First-principles data

1. MgMn2As2 [P-3m1]: DFT (r2SCAN) (remark: without scattering by spins) κ_lat along the a axis at 300 K from the phonon Boltzmann equation in r2SCAN 2.34 W m-1 K-1, r2SCAN lattice thermal conductivity κL in the b direction at 300 K from the phonon Boltzmann equation 2.34 W m-1 K-1, κL,c(300 K) from DFT (r2SCAN) + phonon BTE 1.94 W m-1 K-1, direction-averaged phonon thermal conductivity of the isotopically pure crystal at 300 K from the Boltzmann transport equation with r2SCAN 2.21 W m-1 K-1, largest principal value of the r2SCAN BTE lattice thermal conductivity tensor at 300 K 2.34 W m-1 K-1
2. CdBe3S4 [R3m]: DFT (r2SCAN) κ_lat along the a axis at 300 K from the phonon Boltzmann equation in r2SCAN 20.20 W m-1 K-1, r2SCAN lattice thermal conductivity κL in the b direction at 300 K from the phonon Boltzmann equation 20.20 W m-1 K-1, κL,c(300 K) from DFT (r2SCAN) + phonon BTE 8.47 W m-1 K-1, thermal-conductivity-weighted median phonon mean free path at 300 K from r2SCAN BTE calculations 28.9 nm, direction-averaged phonon thermal conductivity of the isotopically pure crystal at 300 K from the Boltzmann transport equation with r2SCAN 16.84 W m-1 K-1, relative weight of four-phonon processes in the scattering of heat-conducting phonons at 300 K (r2SCAN Boltzmann transport) 9.8 %
3. Bi2Sb2S3 [R-3m]: r2SCAN+rVV10 (remark: without scattering by electrons) κ_lat along the a axis at 300 K from the phonon Boltzmann equation in r2SCAN 3.31 W m-1 K-1, r2SCAN lattice thermal conductivity κL in the b direction at 300 K from the phonon Boltzmann equation 3.31 W m-1 K-1, κL,c(300 K) from DFT (r2SCAN) + phonon BTE 0.51 W m-1 K-1, direction-averaged phonon thermal conductivity of the isotopically pure crystal at 300 K from the Boltzmann transport equation with r2SCAN 2.39 W m-1 K-1, largest principal value of the r2SCAN BTE lattice thermal conductivity tensor at 300 K 3.31 W m-1 K-1
4. Sr5NbN5 [Pbcm]: DFT (r2SCAN) κ_lat along the a axis at 300 K from the phonon Boltzmann equation in r2SCAN 2.32 W m-1 K-1, r2SCAN lattice thermal conductivity κL in the b direction at 300 K from the phonon Boltzmann equation 2.46 W m-1 K-1, κL,c(300 K) from DFT (r2SCAN) + phonon BTE 2.99 W m-1 K-1, thermal-conductivity-weighted median phonon mean free path at 300 K from r2SCAN BTE calculations 29.0 nm, direction-averaged phonon thermal conductivity of the isotopically pure crystal at 300 K from the Boltzmann transport equation with r2SCAN 2.61 W m-1 K-1, relative weight of four-phonon processes in the scattering of heat-conducting phonons at 300 K (r2SCAN Boltzmann transport) 5.8 %
5. Ba2TeI2 [P-3m1]: r2SCAN+rVV10 κ_lat along the a axis at 300 K from the phonon Boltzmann equation in r2SCAN 1.11 W m-1 K-1, r2SCAN lattice thermal conductivity κL in the b direction at 300 K from the phonon Boltzmann equation 1.11 W m-1 K-1, κL,c(300 K) from DFT (r2SCAN) + phonon BTE 0.67 W m-1 K-1, thermal-conductivity-weighted median phonon mean free path at 300 K from r2SCAN BTE calculations 11.8 nm, direction-averaged phonon thermal conductivity of the isotopically pure crystal at 300 K from the Boltzmann transport equation with r2SCAN 0.96 W m-1 K-1, relative weight of four-phonon processes in the scattering of heat-conducting phonons at 300 K (r2SCAN Boltzmann transport) 11.8 %
6. chalcopyrite magnesium silicon arsenide: r2SCAN+rVV10 κ_lat along the a axis at 300 K from the phonon Boltzmann equation in r2SCAN 19.63 W m-1 K-1, r2SCAN lattice thermal conductivity κL in the b direction at 300 K from the phonon Boltzmann equation 19.63 W m-1 K-1, κL,c(300 K) from DFT (r2SCAN) + phonon BTE 19.81 W m-1 K-1, thermal-conductivity-weighted median phonon mean free path at 300 K from r2SCAN BTE calculations 217.2 nm, direction-averaged phonon thermal conductivity of the isotopically pure crystal at 300 K from the Boltzmann transport equation with r2SCAN 19.91 W m-1 K-1, relative weight of four-phonon processes in the scattering of heat-conducting phonons at 300 K (r2SCAN Boltzmann transport) 11.0 %
7. BeSiAsP [Cc]: DFT (r2SCAN) κ_lat along the a axis at 300 K from the phonon Boltzmann equation in r2SCAN 74.59 W m-1 K-1, r2SCAN lattice thermal conductivity κL in the b direction at 300 K from the phonon Boltzmann equation 74.74 W m-1 K-1, κL,c(300 K) from DFT (r2SCAN) + phonon BTE 79.80 W m-1 K-1, thermal-conductivity-weighted median phonon mean free path at 300 K from r2SCAN BTE calculations 557.2 nm, direction-averaged phonon thermal conductivity of the isotopically pure crystal at 300 K from the Boltzmann transport equation with r2SCAN 76.61 W m-1 K-1, relative weight of four-phonon processes in the scattering of heat-conducting phonons at 300 K (r2SCAN Boltzmann transport) 5.3 %
8. half-Heusler LuPdSb [F-43m]: DFT (r2SCAN) κ_lat along the a axis at 300 K from the phonon Boltzmann equation in r2SCAN 7.79 W m-1 K-1, r2SCAN lattice thermal conductivity κL in the b direction at 300 K from the phonon Boltzmann equation 7.79 W m-1 K-1, κL,c(300 K) from DFT (r2SCAN) + phonon BTE 7.79 W m-1 K-1, thermal-conductivity-weighted median phonon mean free path at 300 K from r2SCAN BTE calculations 39.2 nm, direction-averaged phonon thermal conductivity of the isotopically pure crystal at 300 K from the Boltzmann transport equation with r2SCAN 7.90 W m-1 K-1, relative weight of four-phonon processes in the scattering of heat-conducting phonons at 300 K (r2SCAN Boltzmann transport) 5.6 %